Simulation summary

Within DFT-r2SCAN, Li3PdH4 in P-6m2, no. 187 is found to have a formation energy of -0.35 eV per atom.

Within r2SCAN+U, Na2NiF4 in Pbam is found to have a formation energy of -2.71 eV per atom.